DFT results

crystal	space group	theory	partial DOS of Ag 4d states at EF per eV and Ag atom	partial DOS of Sn 5s states at EF per eV and Sn atom	partial DOS of Sn 5p states at EF per eV and Sn atom	partial DOS of Cl 3p states at EF per eV and Cl atom
Ag₃SnCl₈	No. 21	r2SCAN+rVV10	0.76	0.001	0.005	0.34